{"formula": "C at the asymmetric 61.9° grain boundary (1 -5 5)/(-7 -1 1) (Σ17) in fluorite CoSi2", "case": "lowest arrangement found, 3.96 solute atoms per nm²", "xc": "DFT-PBEsol", "remark": "not checked against measurements; a lower structure may exist", "average segregation energy per solute atom relative to the most stable site in bulk CoSi2 (negative if bound) [eV]": -1.46}
{"formula": "Mo(CO)2(NO) adsorbed on Mo(110)", "xc": "rev-vdW-DF2", "remark": "some starts fell apart, so it may be short-lived", "Bader charge on the adsorbate (net) [e]": -2.69, "ΔΦ_ads at an area of 1.12 nm² per adsorbate [eV]": 0.03, "top harmonic vibrational frequency of the adsorbed species [cm⁻¹]": 1276}
{"formula": "a free-standing (110) film of 8 cation layers cut from monoclinic (P21/c) Hf0.5Zr0.5O2", "case": "Hf and Zr in alternate planes, with 2 H2O taken up on each face per 38 Å² cell", "xc": "r²SCAN+rVV10", "remark": "not checked against measurements; sensitive to the arrangement of H; the k-mesh can miss a band edge", "Eea relative to the bulk conduction-band edge (mean of both sides) [eV]": 1.48}
{"formula": "an adlayer of Me-amd on Co(0001)", "case": "1.33 nm² cell, Me-amd: N,N'-dimethylacetamidinate", "xc": "rev-vdW-DF2", "remark": "not checked against measurements; a forced packing, past saturation", "adlayer energy of formation normalized per adsorbate, 4.5 adsorbates per nm², reference gases CH4, NH3 and H2 [eV]": 4.18}
{"formula": "conversion of the ring species cyclo[C(CHCH3)CHCH(O)CHCH]* to cyclo[C(CCH3)CHCH(O)CHCH]* with release of H* onto Ru(10-11)", "xc": "RPBE//rev-vdW-DF2", "Ea from the adsorbed reactant [eV]": 0.45}
{"formula": "cubic diamond (C)", "case": "Ru interstitial, with the pure elements as reservoirs", "xc": "r²SCAN with HSE06 band edges", "remark": "a lower state may be missing; not converged with the cell's size; not checked against measurements", "defect formation energy at mid-gap [eV]": 19.88, "equilibrium charge state for a mid-gap Fermi level [e]": 0.00}
{"formula": "an interstitial O2 molecule in amorphous In-Ga-Zn oxide (In:Ga:Zn = 4:2:3)", "case": "at a site beside a void where it rests at charge 0 as a triplet O2 molecule, with O bonded to no metal, and O bonded to In at 2.59 Å", "xc": "DD-PBE0", "remark": "a learned potential made the glass; not checked against measurements, and a related check on crystals missed; one site in one model; includes a lasting rearrangement of the glass", "charge-state transition level (0/-1) under the CBM [eV]": 1.23, "charge-state transition level (-1/-2) under the CBM [eV]": 0.68}
{"formula": "gaseous Hf(OMe)4", "xc": "PBE0-D3(BJ)", "r(Hf-O) between the central atom and the ligand [Å]": 1.915, "q_IAO of the central Hf [e]": 1.58, "q(Hf) of the central atom from Bader analysis [e]": 2.69}
{"formula": "amorphous In-Ga-Zn oxide (In:Ga:Zn = 1:2:1)", "case": "O atom (bonded to 1 In, 1 Ga and 1 Zn; 3.32 Å from the defect) at interstitial H (charge +1; as a hydroxyl; nearest metals Ga at 2.3 Å, Zn at 2.4 Å, Ga at 2.5 Å, Zn at 2.7 Å and Ga at 2.9 Å)", "xc": "LAK on r²SCAN geometries", "remark": "such values missed their lab check; a learned potential made the glass", "oxygen-17 quadrupolar coupling C_Q [MHz]": 4.19}
{"formula": "the reaction COH* → OH* + C* on Si-terminated C54-TiSi2(111)", "xc": "harmonic transition-state theory on r²SCAN+rVV10//rev-vdW-DF2", "remark": "the same calculation in rev-vdW-DF2 missed its lab check on barriers; the surface itself rearranges", "log₁₀(k_−1/s⁻¹), reverse step, per site with θ = 1 for each reacting adsorbate, T = 300 °C": -4.2}
{"formula": "amorphous In-Ga-Zn oxide (In:Ga:Zn = 5:1:6)", "case": "O atom (bonded to 1 In and 3 Zn; 3.97 Å from the defect) at an O vacancy holding two H (charge +2; as one H on metal and a hydroxyl; the missing O was bonded to 2 In and 1 Ga; nearest metals Ga at 1.7 Å, In at 2.1 Å, Zn at 3.2 Å, In at 3.3 Å and Zn at 3.4 Å)", "xc": "DFT (r2SCAN)", "remark": "such values missed their lab check; a learned potential made the glass", "oxygen-17 quadrupolar coupling C_Q [MHz]": -1.77, "quadrupolar asymmetry": 0.47}
{"formula": "BuPO3H2 adsorbed on Si(100)-(2×1), with one Cl on each dimer atom", "case": "coverage 0.42 per nm², intact", "xc": "r²SCAN+rVV10", "remark": "at best metastable, as a reacted form is lower in r2SCAN+rVV10; a bond of the surface opens", "surface deformation energy [eV]": 2.65, "ΔE_def of the adsorbate [eV]": 0.54, "adsorbate-surface interaction energy relative to the deformed fragments [eV]": -4.02, "non-local van der Waals contribution to the adsorption energy [eV]": -0.54}
{"formula": "OH-terminated α-cristobalite SiO2(101) with 4.9 single Si-OH groups per nm²", "case": "band of the antisymmetric Si-H stretch of SiH2 bonded to I and O (one mode per cell) at the reacting site before the step O-SiH2I* + H2O → O-SiH2(OH)* + HI (earlier: SiH2I2 binds at O-H and loses I as HI), 1.6 nm² cell", "xc": "DFT-PBEsol", "remark": "not checked against measurements; rough, from few k-points", "IR intensity per cell summed over both in-plane directions [km/mol]": 66}
{"formula": "rutile TiO2 supercell (8 formula units) containing 1 oxygen vacancy and 2 Y substituting for Ti", "case": "lowest arrangement found, (110) film clamped to the lattice of MoO2, space group C2, the ideal rutile cell's axes a ≤ b", "xc": "DFT (LDA)", "remark": "the same calculation in PBEsol on the r2SCAN+rVV10 structure missed its lab check; the rutile cell is partly reconstructed; functionals give different space groups; for one orientation of the dopants", "optical dielectric constant along the a axis": 5.20, "clamped-ion permittivity along the b axis": 5.20, "optical-frequency dielectric constant for E ∥ c": 5.70}
{"formula": "the gas-phase dissociative electron attachment e⁻ + CF3SO3H → CF3SO3⁻ + H", "case": "parent molecule: trifluoromethanesulfonic acid", "xc": "r²SCAN-D4//ωB97X-D3(BJ)", "remark": "not checked against measurements", "0 K thermochemical threshold energy [eV]": -0.62}
{"formula": "NiSi2", "sg": "Fm-3m", "case": "Ti on the Ni site", "xc": "RPBE + defect scattering theory", "remark": "not checked against measurements; the real crystal may never be dilute in its defects", "dilute-limit defect resistivity per at.% [μΩ cm per at.%]": 23.6}
{"formula": "4H-SiC", "case": "Ca on the C site, on the 2b site with 4 Si neighbours at a mean 1.88 Å", "xc": "G₀W₀@r²SCAN + r²SCAN relaxation energies", "remark": "a charge may not be stable; the host's gap may be too narrow; not converged with the cell's size; not checked against measurements", "charge-state transition level (-1/-2) referenced to the VBM [eV]": 3.23}
{"formula": "wurtzite ZnO alloyed with Mg at 33.3% of the cation sites", "case": "(0001) film at -2% biaxial strain, one quasi-random Zn32Mg16O48 cell, single domain", "xc": "DFT (LDA)", "remark": "not checked against measurements", "elastic modulus C11 [GPa]": 219, "elastic modulus C12 [GPa]": 137, "elastic modulus C13 [GPa]": 121, "elastic modulus C33 [GPa]": 254, "elastic modulus C44 [GPa]": 36}
{"formula": "a-InGaZnO4 (low density, 5.53 g/cc)", "case": "Ga atom (neighbours O at 1.82, 1.82, 1.85 and 1.91 Å; nearest metal In at 2.99 Å; 2.52 Å from the defect) at interstitial H (charge +1; as a hydroxyl; nearest metals Zn at 2.4 Å, Ga at 2.5 Å, Ga at 2.5 Å, In at 2.6 Å and In at 3.0 Å)", "xc": "HSE06 ΔSCF on r²SCAN geometries", "remark": "not checked against measurements; a learned potential made the glass; without the cell's charged background, about 0.2 eV higher per unit of positive charge", "XPS chemical shift ΔEb of the Ga 2p level relative to its mean in the defect-free film [eV]": 0.75}
{"formula": "pair of neutral Mo and Pb atoms in vacuum", "case": "lowest electronic state found, spin-unrestricted", "xc": "scalar-relativistic r²SCAN", "net number of unpaired spins at a separation of 1 Å": 0.00, "net number of unpaired spins at a separation of 1.1 Å": 0.00, "net number of unpaired spins at a separation of 1.2 Å": 0.00, "net number of unpaired spins at a separation of 1.3 Å": 0.00, "net number of unpaired spins at a separation of 1.4 Å": 2, "net number of unpaired spins at a separation of 1.5 Å": 2}
{"formula": "polar orthorhombic Hf0.5Zr0.5O2 (space group 29) with cation-site Co at 3.12% and compensating O vacancies on 1.56% of the O sublattice", "case": "stress-free, one quasi-random Zr16Hf15CoO63 cell", "xc": "hybrid DFT (HSE06)", "remark": "not checked against measurements", "a-axis length [Å]": 5.249, "b lattice parameter [Å]": 5.044, "unit-cell dimension along the c axis [Å]": 5.082}
{"formula": "wurtzite AlN", "sg": "P63mc", "case": "vacancy of Al, charge -2, spin 1/2, about Cs symmetry, nucleus: Al with 4 N at 1.86 to 1.90 Å, 1.88 Å from the atom with the most spin", "xc": "hybrid DFT (HSE06)", "remark": "the isotropic part lacks core polarization", "smallest-magnitude principal value of the ²⁷Al hyperfine tensor [MHz]": -23.4, "intermediate-magnitude principal value of the ²⁷Al hyperfine tensor [MHz]": -26.9, "largest-magnitude principal value of the ²⁷Al hyperfine tensor [MHz]": -27.3}
{"formula": "Cu2O(100) with 5.6×10¹⁴ cm⁻² bridging OH (copper native oxide model)", "case": "reaction Hf(NMe2)4 → Hf(NMe2)3* + NMe2* (Hf(NMe2)4 = tetrakis(dimethylamido)hafnium) at a full inhibitor layer of bis(dimethylamino)dimethylsilane (bound by SiMe2(NMe2)2 + H* → SiC4H12N* + C2H7N; 1.4 per nm²), 1.43 nm² cell", "xc": "HSE06-D3(BJ)//r²SCAN+rVV10", "remark": "not checked against measurements; from a constrained structure, not a true saddle", "apparent barrier (transition state vs. separated reactants) [eV]": 2.13, "Ea from the adsorbed state [eV]": 3.14}
{"formula": "a-InGaZnO (In:Ga:Zn = 1:1:4)", "case": "O vacancy (charge +1; the missing O was bonded to 1 In, 1 Ga and 1 Zn; nearest metals In at 1.9 Å, Zn at 2.2 Å, Ga at 2.8 Å, Zn at 3.1 Å and Zn at 3.3 Å)", "xc": "DFT (r2SCAN)", "remark": "not checked against measurements; a learned potential made the glass; it may ionize in a larger cell; this form is never the stable one in HSE06", "RMS field spread σB of the whole In, Ga and H EPR hyperfine pattern about its center of gravity [mT]": 402.8, "standard deviation of the full EPR spectrum due to In, Ga and H hyperfine splittings excluding the largest-contributing nucleus [mT]": 20.3, "spin participation number divided by the number of atoms in the cell (N ≈ 160)": 0.060}
{"formula": "polar orthorhombic (Pca21) Hf0.75Zr0.25O2", "case": "stress-free, one quasi-random Hf24Zr8O64 cell, uniform polarization reversal with oxygen crossing the cation planes, through Pbcm", "xc": "r²SCAN+rVV10", "volume per cation at the transition state [Å3]": 32.45, "calculated band gap Eg (at the transition state) [eV]": 4.79}
{"formula": "clean TiN(100)", "case": "reaction [C4H7O]* + Mo(NtBu)2(NMe2)2 → NMe2* + [C4H7O]Mo(NtBu)2(NMe2)* (Mo(NtBu)2(NMe2)2 = bis(tert-butylimido)bis(dimethylamido)molybdenum) at a full inhibitor layer of butanal (bound by butanal → C4H7O* + ½ H2; 5.6 per nm²), 1.78 nm² cell, gas at 10 Pa", "xc": "transition-state theory on rev-vdW-DF2//r²SCAN+rVV10", "remark": "not checked against measurements; from a constrained structure, not a true saddle; its electronic state is in doubt; the final products' energy is unknown; with estimated vibrations", "lg(r_net / s⁻¹) per site, competing pathways excluded, T = 150 °C": -75.1, "lg(r_net / s⁻¹) per site, competing pathways excluded, T = 250 °C": -62.1, "lg(r_net / s⁻¹) per site, competing pathways excluded, T = 350 °C": -53.3}
{"formula": "LuPtSi", "sg": "Pnma", "case": "r2SCAN structure, axes b < a < c", "xc": "r²SCAN + Boltzmann transport with a constant mean free path", "remark": "this method missed its lab check; so anisotropic that a polycrystal's value can lie far from the mean", "ordinary low-field Hall coefficient RH for B ∥ a at 295 K (negative for electrons) [×10⁻¹⁰ m³/C]": 4.33, "low-field Hall coefficient R0 for H ∥ b at T = 295 K [×10⁻¹⁰ m³/C]": 0.236, "low-field ordinary Hall coeff. (295 K, B ∥ c, n-type negative) [×10⁻¹⁰ m³/C]": 3.13, "low-field ordinary Hall constant at 295 K, averaged over field directions (positive if hole-like) [×10⁻¹⁰ m³/C]": 2.57}
{"formula": "pair of neutral Si and Os atoms in vacuum", "case": "lowest electronic state found", "xc": "scalar-relativistic r²SCAN", "gap from the lowest to the next electron configuration found with the atoms 0.3 Å apart [eV]": 0.47, "gap from the lowest to the next electron configuration found with the atoms 0.35 Å apart [eV]": 0.53, "gap from the lowest to the next electron configuration found with the atoms 0.4 Å apart [eV]": 0.31, "gap from the lowest to the next electron configuration found with the atoms 0.6 Å apart [eV]": 0.07, "gap from the lowest to the next electron configuration found with the atoms 0.7 Å apart [eV]": 0.49, "gap from the lowest to the next electron configuration found with the atoms 0.8 Å apart [eV]": 0.47}
{"formula": "bare (100) face of W", "case": "one impact of a neutral 15 eV He atom, incident along the normal, on a line that passes 1.18 Å from W at the top and 1.37 Å from W 1.5 Å below the top, slab at 0 K, depths below the host's highest atom, negative above it", "xc": "r²SCAN molecular dynamics", "remark": "one trajectory, not a mean", "potential energy gained by the system at time 0.5 fs [eV]": 0.03, "potential energy gained by the system at time 2.9 fs [eV]": 0.12, "potential energy gained by the system at time 5.3 fs [eV]": 0.33, "potential energy gained by the system at time 7.8 fs [eV]": 1.01, "potential energy gained by the system at time 10.4 fs [eV]": 4.24, "potential energy gained by the system at time 13.4 fs [eV]": 4.72}
{"formula": "W2B", "sg": "I4/mcm", "case": "r2SCAN structure", "xc": "PBEsol + Boltzmann transport with a constant mean free path", "remark": "the same calculation in r2SCAN missed its lab check; the lattice has imaginary phonons at 295 K in one or more functionals", "effective carrier density derived from the magnitude of the averaged Hall coefficient at 295 K [×10²² cm⁻³]": 5.45, "Hall-effect mobility at 295 K per nm of carrier mean free path [cm²/(V s)]": 1.44}
{"formula": "amorphous Al2O3 with 7.2 OH per nm²", "case": "reaction O-H* + WCl5 → O-WCl4* + HCl at a full inhibitor layer of aniline (bound by aniline + OH* → C6H6N* + H2O; 4.5 per nm²), less one molecule per cell,, 1.11 nm² cell, gas at 10 Pa", "xc": "transition-state theory on optB88-vdW//r²SCAN+rVV10", "remark": "not checked against measurements; a surface atom is drawn up, over an unknown barrier; an unconfirmed saddle; one patch of a glass that a learned potential made; the slab has a lower form; with estimated vibrations", "lg(r_net / s⁻¹) per site, competing pathways excluded, T = 250 °C": -10.6, "lg(r_net / s⁻¹) per site, competing pathways excluded, T = 400 °C": -8.4, "lg(r_net / s⁻¹) per site, competing pathways excluded, T = 550 °C": -6.9}
{"formula": "carbon-doped oxide (SiCOH) with two CH3 for every three Si (amorphous Si27C18O45H54 model)", "case": "reaction Si-CH3 + NH3 → Si-NH2 + CH4 of one molecule with one Si-CH3 bond, lowest found in a search over such bonds", "xc": "PBE0-D3(BJ) on r²SCAN+rVV10 geometries", "remark": "the same calculation in r2SCAN+rVV10 missed its lab check on reaction energies; the glass is a bond-switching model", "energy of reaction (referenced to the free gas and pristine glass, with the byproduct desorbed to the gas phase, negative when favorable) [eV]": -0.75}